Q: What does PET-OMat-S (machine-learned potential) give for HfZrSi2 (Pmm2)?
A: The formation energy is -0.55 eV/atom.

Q: What does GGA-PBE give for Ru2AsS (Pmm2) (at 10 GPa)?
A: The density of states within about 0.2 eV of the Fermi level is 0.505 states/eV per atom and the mean Fermi velocity is 3.856 10⁵ m/s.

Q: What does GGA-PBEsol give for CsNC (Amm2)?
A: The volume is 24.5 Å³/atom.

Q: What does GGA-PBEsol give for Cd2SSe (P3m1)?
A: The calculated smallest direct gap is 0.660 eV.